Simulation summary

## CoWP (001) (space group Pnma, No. 62), t_film = 13.5 Å
GGA-PBE results
work function φ: 4.34 eV

## Ti4CN (100) (space group I-4m2, No. 119), t_film = 4.2 Å
GGA-PBEsol results
average DOS within approximately ±0.2 eV of the Fermi level: 0.804 states/eV per atom

## Ti2P (space group P31m, No. 157)
GGA-PBEsol results
length of lattice vector a: 6.554 angstrom
unit cell dimension c: 3.465 angstrom

## InAl2N3 (space group P3m1, No. 156), neutral N vacancy defect (Vac_{N}) (site 3 of 6), 48-atom cell, μi = μi(pure element)
GGA-PBEsol results
formation enthalpy: 1.44 eV

## L12 Pd3Fe (111) (space group Pm-3m, No. 221), t_film = 9.0 Å
GGA-PBE results
work function φ: 4.96 eV

## Ta6GaGe (space group Pm-3, No. 200)
PBEsol+SOC results
average DOS within approximately ±0.4 eV of the Fermi level: 1.085 states/eV per atom

## Pb6Te2SSe3 (space group Cm, No. 8)
GGA-PBE results
longitudinal sound speed in the polycrystalline material: 2.410 km/s
S-wave velocity of the polycrystalline material: 1.348 km/s
Debye characteristic temperature from elastic data: 138.9 K

## SiO2 (space group P6322, No. 182), F substituting for O (F_{O}) (site 2 of 2), 1 out of 24
GGA-PBE results
substitution energy: 3.66 eV

## hexagonal-diamond Ge (0001) (space group P63/mmc, No. 194), 6.6 Å thick hydrogen-passivated film
PET-OMAD-S (machine-learned potential) results
surface energy γ relative to the bulk crystal and gas-phase H2: 0.265 J/m^2

## Al2SeS (space group P3m1, No. 156), two-dimensional crystal, layer count 2
HSE06@PBE results
theoretical bandgap energy: 2.52 eV

## Ni8GeSi7 (space group Pm, No. 6)
GGA-PBE results
formation energy: -0.47 eV atom⁻¹

## Zr6C5N (space group P-31m)
DFT-LDA results
remark: doubtful: it includes the strain energy of another functional's geometry
excess enthalpy over a mechanical mixture of P63/mmc ZrN and P63/mmc ZrC: 16.17 meV/atom

## GaHfP2F (space group Amm2, No. 38)
GGA-PBEsol results
length of lattice vector a: 7.455 angstrom
b lattice parameter: 3.802 angstrom
unit cell dimension c: 6.573 angstrom
theoretical density: 5.868 g/cm³
mean nearest-neighbour distance: 2.325 angstrom
mean separation ⟨d⟩ between hafnium and its 6 closest neighbors: 2.607 angstrom

## Hf3Ta9In10 (space group C2/m, No. 12)
SevenNet-0 (machine-learned potential) results
incompressibility: 123 GPa

## YTaW4 (space group F-43m, No. 216)
GGA-PBEsol results
length of lattice vector a: 7.584 angstrom

## CrB-type NbB (001) (space group Cmcm, No. 63), t_film = 7.9 Å
r2SCAN meta-GGA results
work function φ: 3.40 eV
observed: NbB (Cmcm): work function 3.58 eV (extrapolated to 0 K from linear high-temperature dependence)

## Cs3BrI2 (100) (space group Cmmm, No. 65), t_film = 9.4 Å
PBE0@PBE results
VBM depth below vacuum: 5.83 eV

## AgLiCl2 (10-10) (space group R-3m, No. 166), t_film = 5.4 Å
DFT-LDA results
VBM depth below vacuum: 6.20 eV

## TiTaCN (11-20) (space group R3m, No. 160), t_film = 9.2 Å
r2SCAN meta-GGA results
work function φ: 3.54 eV

## Pd, thin (001)-oriented layer, roughly 10 Å in thickness, outermost Pd sites occupied by Cu
GGA-PBEsol results
work function φ: 4.57 eV

## NaFeAs, thin (100)-oriented layer, ~8 Å thick, indexed on the ordered crystal's axes, outermost As replaced by Ga
r2SCAN meta-GGA results
magnetization M: 0.83 μB/atom

## PrHg2Cd (space group Fm-3m, No. 225), Al substituting for Hg (Al_{Hg}), doped with 25% aluminum
GGA-PBEsol results
remark: not the ground state
length of lattice vector a: 7.149 angstrom
mean dopant–neighbour distance over the 8 closest atoms: 3.075 angstrom
volumetric strain based on volume per atom: -2.179 %

## In2Ga4As3P3 (space group Cm, No. 8)
SevenNet-l3i5 (machine-learned potential) results
longitudinal sound speed in the polycrystalline material: 4.687 km/s
S-wave velocity of the polycrystalline material: 2.659 km/s
Debye characteristic temperature from elastic data: 305.1 K

## ZrSnO4 (space group Pmma)
AM05 results
volume per atom: 20.6 Å^3/atom

## wurtzite SiC, neutral C-on-Si antisite defect (C_{Si}), 48-atom simulation cell, -0.75% equibiaxial strain parallel to (0001)
r2SCAN meta-GGA results
theoretical largest energy gap near the Fermi level: 2.576 eV
theoretical E_LUMO − E_HOMO: 2.576 eV
observed: undoped SiC (2H, P63mc): band gap 3.2 eV

## Sn4S6TeSe (space group R3m, No. 160)
PET-OMAD-S+D3(BJ) (machine-learned potential) results
incompressibility: 41 GPa

## MnFeNi6 (space group Fm-3m), neutral Fe-on-Mn antisite, 32-atom cell, from the pure elements
SevenNet-l3i5 (machine-learned potential) results
formation enthalpy: 0.06 eV

## cubic WO3
PBE0 results
theoretical largest energy gap near the Fermi level: 2.179 eV
theoretical E_LUMO − E_HOMO: 2.179 eV
observed: WO3 (P21/c): band gap 2.6 eV

## Li2TaSbO6 (space group R3, No. 146), Ti substituting for Ta (Ti_{Ta}), 1 out of 4
mBJ results
total spin moment per cell: 1 μB
highest spin moment of any atom: 0.299 μB

## GeSi5 (space group C2/m, No. 12)
r2SCAN meta-GGA results
Debye characteristic temperature from elastic data: 579.5 K

## Ga5Al3N3Sb3As2 (space group P3m1, No. 156)
PBE+D2 results
remark: doubtful: it includes the strain energy of another functional's geometry
excess enthalpy over a mechanical mixture of P3m1 Ga5Al3N3As5 and P3m1 Ga5Al3N3Sb5: 8.236 meV/atom

## AuAg3 (space group Cmmm, No. 65)
AM05 results
remark: doubtful
average DOS within approximately ±0.4 eV of the Fermi level: 0.246 states/eV per atom